ordered Mg0.5Hg0.25Zn0.25Te in Cm
functional: GGA-PBEsol
density: 5.324 g/cm3
mean distance to the closest neighbouring atom: 2.711 Å
lattice constant a: 16.66 Å
lattice parameter b: 4.489 Å
unit-cell edge length c: 7.771 Å
lattice parameter β (conventional cell): 117.7 deg

C2Cl4N3Sb in Cmcm
functional: r2SCAN+D3(BJ)
density: 2.678 g/cm3
mean distance to the closest neighbouring atom: 1.663 Å
lattice constant a: 7.608 Å
lattice parameter b: 13.46 Å
unit-cell edge length c: 7.981 Å
average nearest-neighbor distance at the 2-coordinate Sb site: 2.028 Å

ordered TiTaSe3.5Te0.5 in Pm
functional: r2SCAN+D3(BJ)
density: 6.951 g/cm3
mean distance to the closest neighbouring atom: 2.580 Å
lattice constant a: 6.127 Å
lattice parameter b: 3.527 Å
unit-cell edge length c: 12.58 Å
lattice parameter β (conventional cell): 90.07 deg

Nb2Co3Ir in R-3m
functional: r²SCAN
density: 11.54 g/cm3
mean distance to the closest neighbouring atom: 2.527 Å
lattice constant a: 4.758 Å
unit-cell edge length c: 12.21 Å
average nearest-neighbor distance at the 16-coordinate Nb site: 2.867 Å